Simulation summary

DFT (r2SCAN) gives Sc2AlGaN4 in R3m a CBM effective mass of 0.42 m_e.